Calculated properties

formula, system, theory, remark, result
"Si(111) with a full layer of H, one on each top Si atom", "etch step (*Si)2SiCl2 → the surface without it + SiCl2(g) (SiCl2 leaving; once the site has reacted with 1 HCl), surface area of 1.15 nm² per cell", rev-vdW-DF2//r2SCAN+rVV10, r2SCAN+rVV10 missed its lab check on barriers; the saddle may be that of another motion, activation energy 2.34 eV; ETS − E_products(ads) 0.12 eV; largest cumulative energy rise from any state to a later one on the reaction and desorption pathway 2.69 eV
SiO2(101) (α-cristobalite) with a surface hydroxyl density of 4.9 nm⁻² in the form of single silanols, "etch step (*O)2(*S)SiF + H(g) → (*O)(*S)SiF• + *OH (H• breaking the Si-O back bond, from the O side; S in place of one of the site's O neighbours), surface area of 1.63 nm² per cell", HSE06-D3(BJ)//r2SCAN+rVV10, this method missed its lab check on barriers; a lower path may exist; semilocal DFT tends to lower or remove radicals' barriers, barrier height measured from the adsorbed state 1.63 eV; transition state energy with respect to the separated reactants 1.60 eV; energy barrier for the back reaction 0.78 eV; overall barrier (largest rise from any state to a later one) 1.63 eV
otherwise clean Si(001)-2×1 with rebonded SB steps, "reaction H* + H* → H2(g) (recombinative desorption) at the two atoms of the upper terrace's last dimer (Ge-H and Ge-H), 4.73 nm² cell", HSE06-D3(BJ)//r2SCAN+rVV10, "r2SCAN+rVV10 missed its lab check on barriers; the steps were kept buckled, though a level form with spins is lower in some methods", activation energy 1.96 eV
chlorine-terminated m-HfO2(-111) with a Cl surface density of 9.2 nm⁻², "ligand transfer Cl* + HCOOH → HCOO* + HCl, which hands HCOO to a top Hf atom (originally bonded to 4 O and 3 Cl), surface area of 1.31 nm² per cell", HSE06-D3(BJ)//r2SCAN+rVV10, r2SCAN+rVV10 missed its lab check on barriers; a lower path may exist; includes the strain of a crowded layer, barrier height measured from the adsorbed state 1.23 eV; transition state energy with respect to the separated reactants 0.77 eV
otherwise uncovered (110) surface of GaAs, "reaction AsH2* → AsH* + H* (decomposition of an adsorbed fragment; the group's H moves to a surface As atom that is three or more bonds from its site, and its As atom bonds to a surface As atom that is three or more bonds from its site) at two bonded surface atoms (Ga-AsH2 and As-H), A = 1.35 nm² per surface cell", RPBE//r2SCAN+rVV10, r2SCAN+rVV10 missed its lab check on barriers; a lower path may exist, activation energy 1.55 eV; activation energy for the back reaction 0.05 eV
"hydroxyl-terminated α-Al2O3(0001), 15.3 bridging OH per nm²", "reaction O-H* + O-SiH3* → (O)2SiH2* + H2 (later ligand exchange; following O-H* + SiH3(NiPr2) → O-SiH3* + HNiPr2; the grafted Si is bonded to one O of the surface), A = 1.37 nm² per surface cell", rev-vdW-DF2//r2SCAN+rVV10, r2SCAN+rVV10 missed its lab check on barriers, activation energy 1.34 eV; barrier for the back reaction of the adsorbed products 1.71 eV
clean Si(001)-(2×1) with a subsurface C atom under the reaction site, "reaction PH3(g) → PH2* + H* (dissociative adsorption) at the two atoms of one dimer (bare Si and bare Si), A = 2.36 nm² per surface cell", rev-vdW-DF2//r2SCAN+rVV10, r2SCAN+rVV10 missed its lab check on barriers; the adsorbed state is at another site, ΔE‡ (from the adsorbed state) 0.69 eV
β-Si3N4(0001) surface with 6.0 NH2/nm² and 6.0 NH/nm², "reaction N-SiH3* + NH3 + NH3 → N-SiH2(NH2)* + H2 + NH3 (co-reactant's ligand exchange; following N-H* + SiH3(NiPr2) → N-SiH3* + HNiPr2; the grafted Si is bonded to one NH of the surface), A = 1.50 nm² per surface cell", HSE06-D3(BJ)//r2SCAN+rVV10, r2SCAN+rVV10 missed its lab check on barriers, ΔE‡ (from the adsorbed state) 1.15 eV; ETS relative to separated reactants 0.44 eV; barrier for the back reaction of the adsorbed products 1.31 eV